Computed values

- rock-salt PbSe in Fm-3m, Cu on Pb's site: r²SCAN+rVV10 shortest Cu–Se bond length, q = -1 2.38 Å, off-center displacement of Cu (charge state -1) 1.43 Å
- orthorhombic antimony(III) selenide, Cu_Sb, 4c Wyckoff site, 5 Se neighbors, mean distance 2.84 Å: r²SCAN+rVV10 (remark: this charge state isn't settled) shortest Cu–Se bond length, q = +2 2.41 Å, off-center displacement of Cu (charge state +2) 1.77 Å, shortest Cu–Se bond length, q = -1 2.38 Å, off-center displacement of Cu (charge state -1) 0.72 Å, shortest Cu–Se bond length, q = -2 2.33 Å, off-center displacement of Cu (charge state -2) 1.19 Å